DFT results

compound & symmetry & system & method & remark & result \\
\hline
As1 In6 P5 & #157 & bands: r2scan, direction: fastest, kelvin: 300, field: 100, length: 50 & Monte Carlo on r2SCAN's valleys & - & maximum drift velocity of electrons 2.54 10⁷ cm/s; field at which electrons reach 90% of their maximum velocity 6.5 kV/cm; field at the electrons' peak velocity 8.9 kV/cm; fall of the electrons' velocity between the field of its maximum and twice that field 36 %; drift velocity of electrons at 100 kV/cm 0.74 10⁷ cm/s; mean energy of electrons at 100 kV/cm 0.811 eV \\
CuAu-ordered CuAlS$_{2}$ & - & bands: hse06, direction: fastest, kelvin: 300, field: 100, length: 50 & ensemble Monte Carlo (on r2SCAN's valleys corrected by HSE06) & - & maximum drift velocity of electrons 1.40 10⁷ cm/s; field at which electrons reach 90% of their maximum velocity 38 kV/cm; fall of the electrons' velocity between the field of its maximum and twice that field 16 %; drift velocity of electrons at 100 kV/cm 1.24 10⁷ cm/s; mean energy of electrons at 100 kV/cm 0.239 eV; mean velocity of electrons over their first 50 nm at 100 kV/cm 1.73 10⁷ cm/s \\
Al1 Be1 In1 S4 & #82 & bands: hse06, direction: fastest, kelvin: 300, field: 100, length: 50 & ensemble Monte Carlo (on r2SCAN's valleys corrected by HSE06) & - & maximum drift velocity of electrons 1.47 10⁷ cm/s; field at which electrons reach 90% of their maximum velocity 110 kV/cm; fall of the electrons' velocity between the field of its maximum and twice that field 17 %; drift velocity of electrons at 100 kV/cm 1.27 10⁷ cm/s; mean energy of electrons at 100 kV/cm 0.086 eV; mean velocity of electrons over their first 50 nm at 100 kV/cm 1.21 10⁷ cm/s \\
AgInS2 & Pna21 & bands: hse06, direction: fastest, kelvin: 300, field: 100, length: 50 & ensemble Monte Carlo (on r2SCAN's valleys corrected by HSE06) & - & maximum drift velocity of electrons 1.99 10⁷ cm/s; field at which electrons reach 90% of their maximum velocity 31 kV/cm; field at the electrons' peak velocity 41 kV/cm; fall of the electrons' velocity between the field of its maximum and twice that field 33 %; drift velocity of electrons at 100 kV/cm 1.15 10⁷ cm/s; mean energy of electrons at 100 kV/cm 1.021 eV \\
BaZnOS & P63mc & bands: hse06, direction: fastest, kelvin: 300, field: 100, length: 50, deformation: 0.77 & ensemble Monte Carlo (on r2SCAN's valleys corrected by HSE06, with an input set by hand) & with an input chosen by hand & maximum drift velocity of electrons 1.79 10⁷ cm/s; field at which electrons reach 90% of their maximum velocity 170 kV/cm; field at the electrons' peak velocity 220 kV/cm; fall of the electrons' velocity between the field of its maximum and twice that field 32 %; drift velocity of electrons at 100 kV/cm 1.12 10⁷ cm/s; mean energy of electrons at 100 kV/cm 0.064 eV \\
Ge3 O8 Pb1 & #65 & bands: hse06, direction: fastest, kelvin: 300, field: 300, length: 50 & ensemble Monte Carlo (on r2SCAN's valleys corrected by HSE06) & - & maximum drift velocity of electrons 2.95 10⁷ cm/s; field at which electrons reach 90% of their maximum velocity 210 kV/cm; field at the electrons' peak velocity 300 kV/cm; fall of the electrons' velocity between the field of its maximum and twice that field 31 %; drift velocity of electrons at 300 kV/cm 2.95 10⁷ cm/s; mean energy of electrons at 300 kV/cm 0.596 eV \\
zinc-blende GaP & #216 & bands: hse06, direction: fastest, kelvin: 300, field: 100, length: 50 & ensemble Monte Carlo (on r2SCAN's valleys corrected by HSE06) & - & maximum drift velocity of electrons 1.03 10⁷ cm/s; field at which electrons reach 90% of their maximum velocity 58 kV/cm; fall of the electrons' velocity between the field of its maximum and twice that field 13 %; drift velocity of electrons at 100 kV/cm 1.03 10⁷ cm/s; mean energy of electrons at 100 kV/cm 0.187 eV; mean velocity of electrons over their first 50 nm at 100 kV/cm 1.16 10⁷ cm/s \\
Ag1 In1 Se4 Sn1 & #82 & bands: hse06, direction: fastest, kelvin: 300, field: 100, length: 50 & ensemble Monte Carlo (on r2SCAN's valleys corrected by HSE06) & - & maximum drift velocity of electrons 1.38 10⁷ cm/s; field at which electrons reach 90% of their maximum velocity 15 kV/cm; field at the electrons' peak velocity 20 kV/cm; fall of the electrons' velocity between the field of its maximum and twice that field 32 %; drift velocity of electrons at 100 kV/cm 0.54 10⁷ cm/s; mean energy of electrons at 100 kV/cm 0.704 eV \\
As1 Be1 Li1 Se2 Si1 & #20 & bands: hse06, direction: fastest, kelvin: 300, field: 100, length: 50 & ensemble Monte Carlo (on r2SCAN's valleys corrected by HSE06) & with couplings borrowed from higher states & maximum drift velocity of electrons 1.32 10⁷ cm/s; field at which electrons reach 90% of their maximum velocity 82 kV/cm; field at the electrons' peak velocity 120 kV/cm; fall of the electrons' velocity between the field of its maximum and twice that field 22 %; drift velocity of electrons at 100 kV/cm 1.29 10⁷ cm/s; mean energy of electrons at 100 kV/cm 0.124 eV \\
Al1 In1 Mg1 S4 & #82 & bands: hse06, direction: fastest, kelvin: 300, field: 100, length: 50 & ensemble Monte Carlo (on r2SCAN's valleys corrected by HSE06) & - & maximum drift velocity of electrons 1.52 10⁷ cm/s; fall of the electrons' velocity between the field of its maximum and twice that field 25 %; drift velocity of electrons at 100 kV/cm 1.26 10⁷ cm/s; mean velocity of electrons over their first 50 nm at 100 kV/cm 1.19 10⁷ cm/s; electron mobility along the field by Monte Carlo 200 cm²/(V s) \\
MgAl2Se4 & R-3m & bands: hse06, direction: fastest, kelvin: 300, field: 100, length: 50 & ensemble Monte Carlo (on r2SCAN's valleys corrected by HSE06) & - & maximum drift velocity of electrons 1.67 10⁷ cm/s; field at which electrons reach 90% of their maximum velocity 45 kV/cm; fall of the electrons' velocity between the field of its maximum and twice that field 16 %; drift velocity of electrons at 100 kV/cm 1.48 10⁷ cm/s; mean energy of electrons at 100 kV/cm 0.317 eV; mean velocity of electrons over their first 50 nm at 100 kV/cm 2.17 10⁷ cm/s \\
Li2Ge2S5 & Pmm2 & bands: hse06, direction: fastest, kelvin: 300, field: 100, length: 50 & ensemble Monte Carlo (on r2SCAN's valleys corrected by HSE06) & - & maximum drift velocity of electrons 1.85 10⁷ cm/s; field at which electrons reach 90% of their maximum velocity 180 kV/cm; fall of the electrons' velocity between the field of its maximum and twice that field 17 %; drift velocity of electrons at 100 kV/cm 1.23 10⁷ cm/s; mean energy of electrons at 100 kV/cm 0.059 eV; mean velocity of electrons over their first 50 nm at 100 kV/cm 1.18 10⁷ cm/s \\
Hg2CdZnSeS3 & Cm & bands: hse06, direction: fastest, kelvin: 300, field: 100, length: 50, deformation: 2 & ensemble Monte Carlo (on r2SCAN's valleys corrected by HSE06, with an input set by hand) & with an input chosen by hand & maximum drift velocity of electrons 1.90 10⁷ cm/s; field at which electrons reach 90% of their maximum velocity 24 kV/cm; field at the electrons' peak velocity 32 kV/cm; fall of the electrons' velocity between the field of its maximum and twice that field 29 %; drift velocity of electrons at 100 kV/cm 1.02 10⁷ cm/s; mean energy of electrons at 100 kV/cm 1.030 eV \\
As3 Rb1 Si3 & #31 & bands: hse06, direction: fastest, kelvin: 300, field: 100, length: 50 & ensemble Monte Carlo (on r2SCAN's valleys corrected by HSE06) & with couplings borrowed from higher states & maximum drift velocity of electrons 1.16 10⁷ cm/s; field at which electrons reach 90% of their maximum velocity 55 kV/cm; drift velocity of electrons at 100 kV/cm 1.16 10⁷ cm/s; mean energy of electrons at 100 kV/cm 0.150 eV; mean velocity of electrons over their first 50 nm at 100 kV/cm 1.29 10⁷ cm/s; electron mobility along the field by Monte Carlo 340 cm²/(V s) \\